formula, symmetry, case, measured, method, result
AgScMoO5, Pnma, -, -, DFT (r2SCAN), density ρ 4.58 g/cm³; ΔE vs. competing phases 73 meV per atom; atomization energy per atom 5.60 eV/atom
BaHg2(AsO4)2, C2/m, -, -, DFT (r2SCAN), density ρ 6.26 g/cm³; ΔE vs. competing phases 25 meV per atom; atomization energy per atom 3.86 eV/atom
Mg2InC, P21/m, -, -, DFT (r2SCAN), density ρ 3.61 g/cm³; ΔE vs. competing phases 53 meV per atom; atomization energy per atom 3.40 eV/atom; electronic DOS g(E_F) 0.31 per eV per atom
BiMoO4, Pnna, -, -, r2SCAN+rVV10, density ρ 7.67 g/cm³; ΔE vs. competing phases 59 meV per atom; atomization energy per atom 5.16 eV/atom; electronic DOS g(E_F) 0.23 per eV per atom
BaZn3O4, P21, -, -, DFT (r2SCAN), density ρ 5.89 g/cm³; ΔE vs. competing phases 25 meV per atom; atomization energy per atom 4.15 eV/atom
Th2ReTe, R-3m, -, -, r2SCAN+rVV10, density ρ 11.12 g/cm³; atomization energy per atom 6.31 eV/atom; electronic DOS g(E_F) 0.597 per eV per atom
TaWFe6, R-3m, -, -, DFT (r2SCAN), density ρ 11.21 g/cm³; ΔE vs. competing phases 210 meV per atom; atomization energy per atom 5.32 eV/atom; electronic DOS g(E_F) 0.92 per eV per atom
FeScRuO5, P-1, -, -, r2SCAN+U, density ρ 5.22 g/cm³; ΔE vs. competing phases 107 meV per atom
ZrSiSe4, P63/mmc, -, -, r2SCAN+rVV10, density ρ 4.67 g/cm³; ΔE vs. competing phases 187 meV per atom; atomization energy per atom 4.45 eV/atom
Ti2AuZnSb3, Cm, -, -, r2SCAN+rVV10, density ρ 8.55 g/cm³; ΔE vs. competing phases 64 meV per atom; atomization energy per atom 3.75 eV/atom; electronic DOS g(E_F) 0.16 per eV per atom
copper metaborate, Pc, -, CuB2O4 (I-42d): density 3.859 g/cm³ (298 K), r2SCAN+U, density ρ 4.29 g/cm³; ΔE vs. competing phases 104 meV per atom
Y2NbO5, Pnma, -, -, DFT (r2SCAN), density ρ 5.21 g/cm³; ΔE vs. competing phases 107 meV per atom; atomization energy per atom 7.04 eV/atom
Sn7Ge3, P-1, -, -, DFT (r2SCAN), density ρ 5.56 g/cm³; ΔE vs. competing phases 29 meV per atom; atomization energy per atom 3.42 eV/atom; electronic DOS g(E_F) 0.01 per eV per atom
CoPdGe, Pnma, -, -, DFT (r2SCAN), density ρ 9.86 g/cm³; ΔE vs. competing phases 94 meV per atom; atomization energy per atom 4.44 eV/atom; electronic DOS g(E_F) 0.39 per eV per atom
GaSnTaO6, P-1, -, -, r2SCAN+rVV10, density ρ 7.85 g/cm³; atomization energy per atom 6.02 eV/atom
HfZr2C, Cm, -, -, DFT (r2SCAN), density ρ 8.44 g/cm³; ΔE vs. competing phases 18 meV per atom; atomization energy per atom 6.90 eV/atom; electronic DOS g(E_F) 0.47 per eV per atom
Ti7Si3, I4, -, -, DFT (r2SCAN), density ρ 4.45 g/cm³; ΔE vs. competing phases 37 meV per atom; atomization energy per atom 5.28 eV/atom; electronic DOS g(E_F) 0.60 per eV per atom
ScMgCBr, P63mc, -, -, DFT (r2SCAN), density ρ 3.71 g/cm³; ΔE vs. competing phases 45 meV per atom; atomization energy per atom 4.59 eV/atom
Ba2Si5N8, Pmn21, -, -, DFT (r2SCAN), density ρ 4.63 g/cm³; ΔE vs. competing phases -18 meV per atom; atomization energy per atom 5.75 eV/atom
NiCuP, P-62m, -, -, DFT (r2SCAN), density ρ 7.20 g/cm³; ΔE vs. competing phases 87 meV per atom; atomization energy per atom 4.22 eV/atom; electronic DOS g(E_F) 0.51 per eV per atom
Ta4MnC3, P63/mmc, ISPIN = 1, -, DFT (r2SCAN), density ρ 13.90 g/cm³; atomization energy per atom 7.65 eV/atom; electronic DOS g(E_F) 0.497 per eV per atom
BiSb2S5, C2/m, -, -, r2SCAN+rVV10, density ρ 4.90 g/cm³; ΔE vs. competing phases 57 meV per atom; atomization energy per atom 3.22 eV/atom
IrSF, Pmmn, -, -, r2SCAN+rVV10, density ρ 8.92 g/cm³; ΔE vs. competing phases 39 meV per atom; atomization energy per atom 4.82 eV/atom
CaTiP2O6, P312, -, -, r2SCAN+U, density ρ 3.10 g/cm³; ΔE vs. competing phases 212 meV per atom
MgZn2O3, Cc, -, -, DFT (r2SCAN), density ρ 4.76 g/cm³; atomization energy per atom 4.23 eV/atom
Mo5P3, Amm2, -, -, r2SCAN+rVV10, density ρ 8.08 g/cm³; ΔE vs. competing phases 97 meV per atom; atomization energy per atom 5.53 eV/atom; electronic DOS g(E_F) 0.52 per eV per atom
LaFe4Al8, P1, -, -, DFT (r2SCAN), density ρ 4.81 g/cm³; ΔE vs. competing phases 25 meV per atom; electronic DOS g(E_F) 0.43 per eV per atom
Sr3WCr2MnCu2, P-3m1, -, -, DFT (r2SCAN), density ρ 5.20 g/cm³; ΔE vs. competing phases 159 meV per atom; atomization energy per atom 3.37 eV/atom; electronic DOS g(E_F) 0.45 per eV per atom
TaMn6Pd, Amm2, -, -, DFT (r2SCAN), density ρ 8.62 g/cm³; ΔE vs. competing phases 111 meV per atom; atomization energy per atom 3.99 eV/atom; electronic DOS g(E_F) 0.67 per eV per atom
Cr5CoGa3, I4mm, -, -, DFT-PBEsol, density ρ 8.09 g/cm³; ΔE vs. competing phases 77 meV per atom; electronic DOS g(E_F) 0.62 per eV per atom
Cu2Zr2O5, P-1, -, -, DFT (r2SCAN), density ρ 5.74 g/cm³; ΔE vs. competing phases 179 meV per atom; atomization energy per atom 6.20 eV/atom
Fe3Pd2Pt, P4/mmm, -, -, DFT (r2SCAN), density ρ 11.56 g/cm³; ΔE vs. competing phases 15 meV per atom; atomization energy per atom 4.83 eV/atom; electronic DOS g(E_F) 0.61 per eV per atom